[HISS] In2Al3P4Sb [Cm], (010) surface, 4.1 Å film: ionization potential = 6.26 eV